Simulation summary

Task: estimate the result of a mean-field microkinetic model on RPBE//rev-vdW-DF2 (worse than guessing on published processes) for three-step thermal ALD of W on the W(110) surface with sequential W(CO)6, O3 and H2 exposures (doses: 10 Pa for 2 s then 100 Pa for 10 s then 100 Pa for 10 s, with 5 s purges) (remark: this model missed its lab check; the model has no sink for the precursor's carbon, so any that stays limits growth; saturation is unsure, as dense layers rebuild the surface; no growth of W, with solid W17O47 favoured; that may be false, as this functional puts deposition too far uphill).
Answer: net GPC (W, 200 °C) 0.00 atoms/nm², net GPC (W, 300 °C) 0.00 atoms/nm² and net GPC (W, 400 °C) 0.00 atoms/nm²